According to DFT (r2SCAN), CaY3Zr2N6 in C2/m has a size of the Zr NMR quadrupolar coupling CQ of 16.6 MHz and a highest-frequency Zr NQR line of 4.85 MHz.

At the r²SCAN+U level, Na2CoGa2O6 in #12 shows a size of the Co NMR quadrupolar coupling CQ of 147 MHz, a highest-frequency Co NQR line of 31.4 MHz, a Vzz(Ga) of 3.56 ×10²¹ V/m², a Ga quadrupolar asymmetry parameter ηQ of 0.20, a size of the Ga NMR quadrupolar coupling CQ of 14.7 MHz and a highest-frequency Ga NQR line of 7.41 MHz.

At the r²SCAN+rVV10 level, KScBr4 in C2/c shows a size of the Sc NMR quadrupolar coupling CQ of 6.98 MHz and a highest-frequency Sc NQR line of 1.46 MHz.

At the DFT (r2SCAN) level, TaNiIr2 in P4/mmm shows a size of the Ni NMR quadrupolar coupling CQ of 0.364 MHz and a highest-frequency Ni NQR line of 0.182 MHz.

According to DFT (r2SCAN), Sr2Pt4GaSi3 in #115 has a size of the Ga NMR quadrupolar coupling CQ of 8.92 MHz and a highest-frequency Ga NQR line of 4.46 MHz.

At the DFT (r2SCAN) level, Y3PdCu2Al3 in #189 shows a size of the Al NMR quadrupolar coupling CQ of 3.59 MHz and a highest-frequency Al NQR line of 1.07 MHz.

At the r²SCAN+U level, SrMnF5 in #15 shows a size of the Mn NMR quadrupolar coupling CQ of 47.9 MHz and a highest-frequency Mn NQR line of 13.6 MHz.

According to DFT (r2SCAN), LaMg2MnN4 in #31 has a size of the Mg NMR quadrupolar coupling CQ of 4.63 MHz, a highest-frequency Mg NQR line of 1.28 MHz, a Vzz(Mn) of -1.97 ×10²¹ V/m², a Mn quadrupolar asymmetry parameter ηQ of 0.12, a size of the Mn NMR quadrupolar coupling CQ of 15.7 MHz and a highest-frequency Mn NQR line of 4.69 MHz.

At the r²SCAN+rVV10 level, Rb3Sc2CrTe6 in #12 shows a size of the Cr NMR quadrupolar coupling CQ of 0.899 MHz and a highest-frequency Cr NQR line of 0.509 MHz.

According to r²SCAN+rVV10, Mn2TiSe6 in #12 has a size of the Ti NMR quadrupolar coupling CQ of 11.0 MHz and a highest-frequency Ti NQR line of 2.36 MHz.

According to DFT (r2SCAN), V2Co2Zn in #127 has a size of the Co NMR quadrupolar coupling CQ of 28.1 MHz, a highest-frequency Co NQR line of 5.98 MHz, a Vzz(Zn) of 4.54 ×10²¹ V/m², a Zn quadrupolar asymmetry parameter ηQ of 0.00, a size of the Zn NMR quadrupolar coupling CQ of 13.4 MHz and a highest-frequency Zn NQR line of 4.01 MHz.

According to r²SCAN+rVV10, PbSnCl6 in #148 has a size of the Cl NMR quadrupolar coupling CQ of 35.3 MHz and a highest-frequency Cl NQR line of 18.0 MHz.